First-principles data

## Th2Zn17-type Y2Fe17N3, neutral Fe vacancy (V_Fe) (site 2 of 4), supercell size: 44 atoms
r²SCAN results
density of electronic states g(E) within roughly 0.4 eV on either side of the Fermi level: 0.514 states/eV per atom
spin polarization ratio near the Fermi energy: -26.00 %
net spin magnetic moment per cell: 85.97 μB
largest atomic spin magnetic moment: 3.000 μB

## beta-GaSe (P63/mmc), W substituting for Ga, 1 in 16
r2SCAN+D3(BJ) results
energy of substitution: 4.08 eV

## K3Cl2I (P-3m1)
MACE-MPA-0+D3(BJ) (machine-learned potential) results
volume: 34.6 A^3/atom

## L12 Pt3In (Pm-3m), (111) slab, film 9.2 angstroms in thickness
HSE results
work function φ: 4.88 eV